First-principles data

Crystal & System & Theory & Remark & Number of contacts per unit area between film Ti and electrode O atoms [per nm²] & min. contact length (film Ti to electrode O) [Å] & Average Ti(film)–O(electrode) bond length [Å] & Number of contacts per unit area between film O and electrode Sr atoms [per nm²] & min. contact length (film O to electrode Sr) [Å] & Average O(film)–Sr(electrode) bond length [Å] \\
\hline
short-circuited SrIrO3/BaTiO3/SrIrO3 (001) capacitor with a tetragonal P4mm film and SrO-terminated electrodes & 17 cation planes thick, ending in TiO2, cubic perovskite SrIrO3 strained to fit the film, abrupt single-domain model, at the interface that the polarization points away from & r²SCAN+rVV10 & not checked against measurements & 6.4 & 1.99 & 1.99 & 25.4 & 2.68 & 2.68 \\
a shorted capacitor of tetragonal (P4mm) PbTiO3 (001) between SrO-ended SrRuO3(001) electrodes & 17 cation planes thick, ending in TiO2, at -1% biaxial strain, cubic perovskite SrRuO3 strained to fit the film, abrupt single-domain model, at the interface that the polarization points toward & r²SCAN+rVV10 & not checked against measurements & 6.8 & 1.82 & 1.82 & 27.1 & 2.94 & 2.94 \\
short-circuited SrRuO3/BaTiO3/SrRuO3 (001) capacitor with a tetragonal P4mm film and SrO-terminated electrodes & 17 cation planes thick, ending in TiO2, cubic perovskite SrRuO3 strained to fit the film, abrupt single-domain model, with Al in place of all the outermost cations at its top interface, polarized toward the top interface, at the interface that the polarization points away from & r²SCAN+rVV10 & not checked against measurements & 6.4 & 2.04 & 2.04 & 25.4 & 2.66 & 2.66 \\